Relaxed structures from a DFT study of the reaction Mo(CH2CHCH2)4* → Mo(CH2CHCH2)3* + CH2CHCH2* on Mo(110) precovered with 2.9 CH2CHCH2 per nm²

They can include metastable forms and reference structures, such as a clean host or a free molecule. Learned potentials proposed many of the starting structures, and made any amorphous part.

A slab (C15H25Mo100), relaxed in rev-vdW-DF2 with the first 50 atoms held:
140
Lattice="13.6343 0 0 -4.5448 12.8545 0 0 0 27.5" pbc="T T F"
Mo 0 0 6
Mo 2.727 0 6
Mo 5.454 0 6
Mo 8.181 0 6
Mo 10.907 0 6
Mo -0.909 2.571 6
Mo 1.818 2.571 6
Mo 4.545 2.571 6
Mo 7.272 2.571 6
Mo 9.998 2.571 6
Mo -1.818 5.142 6
Mo 0.909 5.142 6
Mo 3.636 5.142 6
Mo 6.363 5.142 6
Mo 9.089 5.142 6
Mo -2.727 7.713 6
Mo 0 7.713 6
Mo 2.727 7.713 6
Mo 5.454 7.713 6
Mo 8.181 7.713 6
Mo -3.636 10.284 6
Mo -0.909 10.284 6
Mo 1.818 10.284 6
Mo 4.545 10.284 6
Mo 7.272 10.284 6
Mo 0.909 1.286 8.226
Mo 3.636 1.286 8.226
Mo 6.363 1.286 8.226
Mo 9.089 1.286 8.226
Mo 11.816 1.286 8.226
Mo 0 3.856 8.226
Mo 2.727 3.856 8.226
Mo 5.454 3.856 8.226
Mo 8.181 3.856 8.226
Mo 10.907 3.856 8.226
Mo -0.909 6.427 8.226
Mo 1.818 6.427 8.226
Mo 4.545 6.427 8.226
Mo 7.272 6.427 8.226
Mo 9.999 6.427 8.226
Mo -1.818 8.998 8.226
Mo 0.909 8.998 8.226
Mo 3.636 8.998 8.226
Mo 6.363 8.998 8.226
Mo 9.089 8.998 8.226
Mo -2.727 11.569 8.226
Mo 0 11.569 8.226
Mo 2.727 11.569 8.226
Mo 5.454 11.569 8.226
Mo 8.181 11.569 8.226
Mo 5.447 0 10.442
Mo 13.619 -0.001 10.435
Mo 1.826 2.58 10.44
Mo 7.292 2.566 10.429
Mo 9.996 2.569 10.441
Mo -2.71 7.705 10.432
Mo 5.438 7.729 10.429
Mo -0.911 10.286 10.45
Mo 1.811 10.277 10.44
Mo 2.698 0.019 10.477
Mo 8.162 0.009 10.454
Mo 10.894 0.02 10.473
Mo -0.897 2.557 10.475
Mo 4.569 2.562 10.469
Mo 0.912 5.142 10.457
Mo 3.627 5.133 10.46
Mo 6.358 5.149 10.463
Mo 9.096 5.135 10.453
Mo 11.812 5.149 10.455
Mo 0.004 7.709 10.459
Mo 2.74 7.705 10.482
Mo 8.172 7.712 10.47
Mo 4.548 10.283 10.474
Mo 7.269 10.299 10.459
Mo 9.994 10.283 10.454
Mo 3.662 1.236 12.583
Mo 11.809 1.309 12.616
Mo 2.765 3.849 12.618
Mo 5.496 3.823 12.566
Mo 11.011 3.84 12.6
Mo 0.046 3.861 12.596
Mo 8.21 3.889 12.594
Mo -0.914 6.422 12.63
Mo 7.247 6.446 12.576
Mo 1.76 6.507 12.629
Mo -1.839 8.999 12.594
Mo 0.848 9.029 12.59
Mo 3.575 9.014 12.615
Mo 9.153 8.985 12.576
Mo 8.195 11.544 12.605
Mo -2.69 11.552 12.586
Mo -0.03 11.573 12.587
Mo 2.687 11.568 12.608
Mo 5.376 11.572 12.61
Mo 6.401 1.254 12.719
Mo 9.075 1.268 12.745
Mo 4.549 6.398 12.711
Mo 9.97 6.425 12.72
Mo 6.385 9.02 12.714
Mo 0.904 1.264 12.78
C 4.319 4.757 14.402
C 8.51 5.531 14.383
C 7.909 9.802 14.388
C 0.864 2.899 14.543
C 11 5.415 14.505
C 3.237 6.992 14.521
C 13.026 0.88 14.578
H 8.411 4.409 14.62
C 5.455 10.056 14.575
C 2.199 12.841 14.609
H 12.12 1.566 14.696
H -0.061 3.563 14.673
H 3.346 4.247 14.67
H 10.962 4.287 14.674
H 2.225 6.506 14.713
H 8.044 10.894 14.658
H 5.613 11.161 14.736
H 2.739 11.858 14.745
C 7.621 1.147 14.77
H 5.148 4.132 14.814
H 7.62 6.046 14.821
H 8.793 9.248 14.795
C 9.077 1.017 14.942
C 9.771 6.111 14.859
C 4.379 6.151 14.854
C 6.632 9.258 14.86
C 0.639 1.522 14.953
H -1.714 5.804 14.981
H 3.222 7.986 14.999
H 1.708 3.362 15.067
H 4.521 9.749 15.065
H 8.305 12.791 15.105
H 7.161 2.049 15.194
H 1.274 12.818 15.197
H 9.41 0.085 15.414
H 9.553 1.891 15.405
H 5.139 6.478 15.568
H 9.771 6.933 15.578
H 6.603 8.416 15.556
H 1.307 1.048 15.673
